Crystal	Space group	System	Theory	Remark	Result
monoclinic ordered Hf<sub>0.5</sub>Zr<sub>0.5</sub>Se<sub>2</sub>	C2/m	isolated sheet, 2-layer-thick film	WC	-	electron affinity (EA) 5.23 eV
rhombohedral ScGaO<sub>3</sub>	R3c	-	PBE	-	cell volume per atom 11.0 A^3/atom
rhombohedral ordered PbS<sub>0.8</sub>Se<sub>0.2</sub>	R-3m	(11-20) facet, 6.4 Å thick film	PBE	-	average nearest-neighbor distance 2.747 angstrom; film thickness (nucleus to nucleus) 4.236 angstrom; shortest interatomic contact 2.610 angstrom
HfNbC2	R-3m	(10-10) surface, 3.7 Å film	PBE	-	electronic density of states near the Fermi level (within about 0.2 eV) 0.302 states/eV per atom
monoclinic Si<sub>8</sub>C<sub>7</sub>Ge	Pm	phosphorus-on-silicon substitution (site 8 of 8), 12.5% P doping	rSCAN	doubtful	electronic density of states near the Fermi level (within about 0.4 eV) 0.150 states/eV per atom
BeCdSSe	R3m	(11-20) surface, 3.9 Å film	TPSS	-	VBM depth below vacuum 6.30 eV
CdCuGe	Ima2	(010) surface, 9.5 Å film	PET-MAD-S 1.6 (machine-learned potential)	-	surface energy 0.93 J/m^2
trigonal MgZn<sub>5</sub>O<sub>6</sub>	P3m1	neutral native oxygen interstitial, 36-atom cell, chemical potentials of the pure elements	PBEsol	-	formation enthalpy 1.53 eV
cubic LiZnP	F-43m	(110) facet, 14.2 Å thick film	PBE0@PBE	-	computed lowest direct band-gap energy E<sub>dir</sub> 2.813 eV
vacancy-ordered double perovskite Cs2SnCl6	Fm-3m	Sc substituting for Sn, 1 in 4	PBE	-	total spin moment per cell 1 Bohr magnetons; highest spin moment of any atom 0.107 Bohr magnetons
rhombohedral CdPSe<sub>3</sub>	R-3	-	rVV10	-	incompressibility 30 GPa
tetragonal CaCo<sub>2</sub>As<sub>2</sub>	I4/mmm	germanium-on-arsenic substitution, 25% Ge doping	PBE	doubtful: the average over energy may be far from the value at the Fermi level itself, and can even change the other way	spin polarization P close to the Fermi level 12.50 %
CuPt-ordered Ga<sub>0.5</sub>Al<sub>0.5</sub>As	R3m	(11-20) facet, 12.0 Å thick film	PBEsol	-	computed lowest direct band-gap energy E<sub>dir</sub> 1.248 eV
Sb2Se2Te	R3m	sheet, 2 layers	PBE+D3(BJ)	-	average nearest-neighbor distance 2.903 angstrom; thickness d from the bottommost to the topmost atom 16.58 angstrom; average interlayer distance d 9.622 angstrom
ReMoW<sub>2</sub>S<sub>8</sub>	-	neutral sulfur monovacancy (next to 1 Mo, 1 Re and 1 W) in a sheet, 36-atom cell, chemical potentials of the pure elements	MACE-MPA-0 (machine-learned potential)	-	formation enthalpy 1.98 eV
rhombohedral ordered AlP<sub>0.25</sub>As<sub>0.75</sub>	R3m	tin-on-aluminum substitution (site 1 of 4), in-plane biaxial strain of +3%, (0001) orientation (pseudocubic {111}), 1-in-16 substitution	PBEsol	doubtful: the moment doesn't fit the electron count, so bands are partly filled on this k-mesh	total spin moment per cell 0.555 Bohr magnetons; highest spin moment of any atom 0.092 Bohr magnetons
tetragonal Ba<sub>3</sub>SrF<sub>4</sub>Cl<sub>4</sub>	I4mm	-	PBE	-	v<sub>L</sub> (polycrystal) 3.924 km s⁻¹; polycrystalline shear wave velocity 2.057 km s⁻¹; θ<sub>D</sub>^el 240.5 K
TaWCo3Cu	R3m	neutral Co-on-Ta antisite, 24-atom cell	LDA	-	electronic density of states near the Fermi level (within about 0.4 eV) 1.343 states/eV per atom; spin polarization P close to the Fermi level -5.38 %; highest spin moment of any atom 0.694 Bohr magnetons
L12 Ag<sub>3</sub>In	-	neutral antisite silver on the indium sublattice, calculated in a cell of 32 atoms	PBEsol	doubtful: the k-mesh, or the interpolation on it, may be too coarse	electronic density of states near the Fermi level (within about 0.4 eV) 0.284 states/eV per atom
Ni2GeSi	Pmn21	(100) surface, 5.1 Å film	LDA	-	workfunction 4.58 eV
monoclinic Ti<sub>2</sub>WN<sub>3</sub>	C2/m	-	PBE	-	electronic density of states near the Fermi level (within about 0.4 eV) 0.472 states/eV per atom
monoclinic ordered Si<sub>2.5</sub>Ge<sub>1.5</sub>C	Cm	neutral germanium monovacancy (site 2 of 3), 30-atom cell, chemical potentials of the pure elements	PBEsol	-	formation enthalpy 1.46 eV
monoclinic MnCu<sub>5</sub>	P2/m	(001) facet, 12.7 Å thick film	LDA (VWN)	doubtful: it includes the strain energy of another functional's geometry	surface energy 1.75 J/m^2
rhombohedral Al<sub>6</sub>As	R-3m	germanium-on-aluminum substitution (next to 5 Al and 1 As), 8.33% Ge doping	r²SCAN	doubtful: the average over energy may be far from the value at the Fermi level itself, and can even change the other way	electronic density of states near the Fermi level (within about 0.4 eV) 0.241 states/eV per atom